Computed values

La2GaAl2Si3 (space group Pm); DFT-HSE06 (remark: doubtful); alloy formation enthalpy from the Amm2 parent compounds La2GaAl5 and La2GaSi5 -24.43 meV per atom